r2SCAN+rVV10 gives trigonal barium iron bismuth oxide (Ba3FeBi2O9) in P-3m1 (shear strain of +6.75% between the [11-20] and [1-100] directions) a total magnetic moment per atom of 0.30 μB per atom.
hybrid DFT (HSE06) gives rhombohedral HfSeH2 in R3m a lowest zone-center optical phonon frequency (negative if imaginary) of 173.0 cm⁻¹.
HSE06+D3(BJ) gives Pt3SSe3Te2 in P3m1 (remark: doubtful: it relaxed to a cell whose proportions differ from the given one's by over 8%) an electronic DOS in a window of about ±0.2 eV centered on the Fermi energy of 0.261 states/eV per atom.
PET-OMat-S+D3(BJ) (machine-learned potential) gives trigonal cadmium mercury zinc sulfide (CdHg3Zn4S8) in P3m1 (remark: without LO-TO splitting) a highest optical phonon frequency at Γ of 334 cm⁻¹.
rVV10 gives AuPS2 in Cm (+2.4% uniaxial strain along [001]) a cell volume per atom of 22.8 A^3/atom.
PET-OMat-S (machine-learned potential) predicts that Ag2B in P63/mmc has a formation enthalpy of 0.73 eV/atom.
MACE-MPA-0 (machine-learned potential) predicts that hexagonal intermetallic Zr6HfAl in P-6m2 has a lowest zone-center optical phonon frequency (negative if imaginary) of 53.70 cm⁻¹.
SG4 predicts that tetragonal intermetallic PtAl5 in I4/mcm has an electronic DOS in a window of about ±0.4 eV centered on the Fermi energy of 0.256 states/eV per atom.
PBEsol+D3(BJ) gives BeZn3S4 in P-43m a formation enthalpy of -0.93 eV/atom.
DFT (PBEsol) gives Cs6OTeS in P3m1 a relative permittivity εr (electronic contribution, averaged over directions) of 4.528, a directionally averaged long-wavelength refractive index of 2.128 and a birefringence (ne − no) of 0.010.
optB88-vdW gives tetragonal intermetallic TiCo4Al3 in I4/mmm a total magnetic moment per atom of 0.12 μB per atom.
DFT (r2SCAN) predicts that orthorhombic intermetallic Au5Ag in Cmmm has a cell volume per atom of 17.5 A^3/atom.
DFT (r2SCAN) gives rhombohedral CdInPSe in R3m a ρ of 5.148 g/cm3, an average nearest-neighbor distance of 2.573 angstrom, a cell parameter a of 4.230 angstrom, a c-axis lattice parameter of 21.06 angstrom and an average Se-site bond length (4 nearest neighbors) of 2.661 angstrom.
DFT (r2SCAN) predicts that trigonal intermetallic Ti2NiAl3 in P3m1 has a cell volume per atom of 15.3 A^3/atom.
rev-vdW-DF2 predicts that AgB in R-3m has a cell volume per atom of 12.4 A^3/atom.
DFT-LDA gives monoclinic BiSbAlS4Br in Cm (-1.6% (001) biaxial strain) a cell volume per atom of 22.1 A^3/atom.